Simulation summary

[DFT-PBEsol] Sc2Te3 in P-1, neutral Sc vacancy (site 1 of 2), 30-atom cell, Te-rich: defect formation enthalpy ΔHf = 1.13 eV
[r2SCAN+rVV10] K2 Se3 Sn1 in P-1, V(Sn) (q = 0) defect, vs. pure elements, 36 atoms/cell (remark: doubtful: it includes the strain energy of another functional's geometry): defect formation enthalpy ΔHf = 2.54 eV
[DFT (LDA)] Cu1 Ga2 In1 O4 in C2/m, Ga(Cu) (q = 0) defect, vs. pure elements, 32 atoms/cell (remark: doubtful: it includes the strain energy of another functional's geometry): defect formation enthalpy ΔHf = -1.04 eV
[DFT (LDA)] Ag5 Cu6 Ni1 Sn4 in Pm, Ag(Cu) (q = 0) defect (next to 2 Ag, 4 Cu, 2 Ni and 4 Sn), vs. pure elements, 32 atoms/cell (remark: doubtful: it includes the strain energy of another functional's geometry): defect formation enthalpy ΔHf = 0.03 eV